DFT results

r²SCAN run on K2EuNb5O15 (potassium europium niobium oxide) (Pbam) finished: electron effective mass along the c axis = 9.5 m₀